formula, space group, case, method, result
trigonal Ni3SSe2, P3m1, -, SevenNet-l3i5 (machine-learned potential), shear modulus (Hill average) 10.27 GPa; Young's modulus (Hill average) 29.38 GPa; elastic constant C11 99.09 GPa; elastic constant C12 85.89 GPa; elastic constant C13 50.27 GPa; elastic constant C33 80.14 GPa
CoNiGeSi, P21, -1.5% biaxial strain in the (100) plane, MS2, density of states at the Fermi level 0.458 states/eV per atom